2H-MoS2 (space group P63/mmc) with Ta replacing 4.17% of the Mo atoms (7.7×10²⁰ cm⁻³), bulk layered material, ordered neutral dopants, lattice constants fixed at pristine r2SCAN+rVV10 values, SOC neglected | LAK on r2SCAN+rVV10 geometries (remark: the same calculation in HSE06 missed its lab check) | optical effective mass of the undoped host at the same hole concentration in the rigid-band approximation 0.853 m_0 | ħω_p (unscreened, undoped host in the RBA, equal hole density) 1.11 eV
3C-SiC (F-43m) with Ga on 1.56% of the Si sites (7.6×10²⁰ cm⁻³), periodic array of neutral dopants, at the undoped r2SCAN lattice, no spin-orbit coupling | TASK on r2SCAN geometries (remark: the same calculation in HSE06 missed its lab check) | optical effective mass of the undoped host at the same hole concentration in the rigid-band approximation 0.654 m_0 | ħω_p (unscreened, undoped host in the RBA, equal hole density) 1.26 eV
Bi-substituted 3C-SiC (F-43m) at a doping level of 1.8×10²¹ atoms/cm³ (3.7% of C lattice positions), periodically doped with neutral impurities, r2SCAN cell parameters from before doping, excluding SOC | LAK on r2SCAN geometries (remark: the same calculation in HSE06 missed its lab check) | rigid-band electron optical effective mass of the undoped host at equal carrier density 0.388 m_0 | bare plasma frequency ω_p of the pristine host under rigid-band n-type doping to the same carrier density 2.52 eV
2H-MoSe2 (P63/mmc) with Ta on 4.17% of the Mo sites (6.7×10²⁰ cm⁻³), bulk layered crystal, periodic array of neutral dopants, at the undoped r2SCAN+rVV10 lattice, no spin-orbit coupling | HSE06 on r2SCAN+rVV10 geometries (remark: this method missed its lab check) | optical effective mass of the undoped host at the same hole concentration in the rigid-band approximation 0.911 m_0 | ħω_p (unscreened, undoped host in the RBA, equal hole density) 1.01 eV
bulk SiGe (F-43m) in which 3.7% of the silicon sites are occupied by indium (impurity density 8.7×10²⁰ cm⁻³), periodically doped ordered alloy, neutral impurities, r2SCAN cell parameters from before doping, excluding SOC | LAK on r2SCAN geometries (remark: the same calculation in HSE06 missed its lab check) | optical effective mass of the undoped host at the same hole concentration in the rigid-band approximation 0.342 m_0 | ħω_p (unscreened, undoped host in the RBA, equal hole density) 1.87 eV
SiGe (F-43m) at 6.25% P occupancy of the Ge site (1.5×10²¹ P atoms per cm³), periodically doped ordered alloy, neutral impurities, r2SCAN cell parameters from before doping, excluding SOC | LAK on r2SCAN geometries (remark: the same calculation in HSE06 missed its lab check; the sampled k-points may miss some valleys) | m*_opt (undoped host + jellium, same electron concentration) 0.406 m_0 | unscreened plasma frequency of the undoped host with the same number of electrons in a jellium background 2.23 eV
3C-SiC (F-43m) with In on 6.25% of the Si sites (3.0×10²¹ cm⁻³), periodic array of neutral dopants, at the undoped r2SCAN lattice, no spin-orbit coupling | DFT-r2SCAN (remark: the same calculation in HSE06 missed its lab check) | optical effective mass of the undoped host at the same hole concentration in the rigid-band approximation 0.734 m_0 | ħω_p (unscreened, undoped host in the RBA, equal hole density) 2.38 eV
heavily arsenic-doped 3C-SiC (F-43m) with 0.926% silicon-site substitution (4.5×10²⁰ cm⁻³), periodically doped with neutral impurities, r2SCAN cell parameters from before doping, excluding SOC | TASK on r2SCAN geometries (remark: the same calculation in HSE06 missed its lab check) | rigid-band electron optical effective mass of the undoped host at equal carrier density 0.308 m_0 | bare plasma frequency ω_p of the pristine host under rigid-band n-type doping to the same carrier density 1.42 eV
SiGe (F-43m) with In on 0.926% of the Ge sites (2.2×10²⁰ cm⁻³), ordered alloy, periodic array of neutral dopants, at the undoped r2SCAN lattice, no spin-orbit coupling | LAK on r2SCAN geometries (remark: the same calculation in HSE06 missed its lab check) | optical effective mass of the undoped host at the same hole concentration in the rigid-band approximation 0.304 m_0 | ħω_p (unscreened, undoped host in the RBA, equal hole density) 0.991 eV
Si3Ge (P-4m2) with a substitutional Bi concentration of 7.5×10²⁰/cm³ (6.25% of Ge lattice sites), periodically doped ordered alloy, neutral impurities, r2SCAN cell parameters from before doping, excluding SOC | DFT-r2SCAN (remark: the same calculation in HSE06 missed its lab check) | rigid-band electron optical effective mass of the undoped host at equal carrier density 0.444 m_0 | bare plasma frequency ω_p of the pristine host under rigid-band n-type doping to the same carrier density 1.53 eV
Si3Ge (P-4m2) with a substitutional Al concentration of 7.5×10²⁰/cm³ (6.25% of Ge lattice sites), periodically doped ordered alloy, neutral impurities, r2SCAN cell parameters from before doping, excluding SOC | HSE06 on r2SCAN geometries (remark: this method missed its lab check) | optical effective mass of the undoped host at the same hole concentration in the rigid-band approximation 0.348 m_0 | ħω_p (unscreened, undoped host in the RBA, equal hole density) 1.73 eV
4H-SiC:Al (P63mc, [Al] = 1.0×10²¹ cm⁻³, 2.08% of Si sites), neutral impurity under periodic boundary conditions, hexagonal-layer site surrounded by 4 C, site-symmetry group 3m, cell held at the undoped r2SCAN lattice, without spin-orbit coupling | TASK on r2SCAN geometries (remark: the same calculation in HSE06 missed its lab check; another form is close in energy, and other methods may prefer it) | optical effective mass of the undoped host at the same hole concentration in the rigid-band approximation 1.02 m_0 | ħω_p (unscreened, undoped host in the RBA, equal hole density) 1.17 eV
heavily tellurium-doped silicon (Fd-3m, 3.12% of sites substituted, 1.5×10²¹ cm⁻³), periodically doped with neutral impurities, r2SCAN cell parameters from before doping, excluding SOC | TASK on r2SCAN geometries (remark: the same calculation in HSE06 missed its lab check) | rigid-band electron optical effective mass of the undoped host at equal carrier density 0.363 m_0 | bare plasma frequency ω_p of the pristine host under rigid-band n-type doping to the same carrier density 3.43 eV
2H-MoSe2 (space group P63/mmc) with Nb replacing 3.12% of the Mo atoms (5.0×10²⁰ cm⁻³), bulk layered material, ordered neutral dopants, lattice constants fixed at pristine r2SCAN+rVV10 values, SOC neglected | r2SCAN on r2SCAN+rVV10 geometries (remark: the same calculation in HSE06 missed its lab check) | optical effective mass of the undoped host at the same hole concentration in the rigid-band approximation 0.997 m_0 | ħω_p (unscreened, undoped host in the RBA, equal hole density) 0.835 eV
3C-SiC (F-43m) with Ga on 3.7% of the Si sites (1.8×10²¹ cm⁻³), periodic array of neutral dopants, at the undoped r2SCAN lattice, no spin-orbit coupling | DFT-r2SCAN (remark: the same calculation in HSE06 missed its lab check) | optical effective mass of the undoped host at the same hole concentration in the rigid-band approximation 0.715 m_0 | ħω_p (unscreened, undoped host in the RBA, equal hole density) 1.86 eV
2H-MoSe2 (space group P63/mmc) with P replacing 1.56% of the Se atoms (5.0×10²⁰ cm⁻³), bulk layered material, ordered neutral dopants, lattice constants fixed at pristine r2SCAN+rVV10 values, SOC neglected | TASK on r2SCAN+rVV10 geometries (remark: the same calculation in HSE06 missed its lab check; the sampled k-points may miss some valleys) | hole optical effective mass (undoped host, same hole concentration, jellium background) 0.950 m_0 | unscreened plasma frequency ħω_p (undoped host, same hole density, compensating jellium) 0.856 eV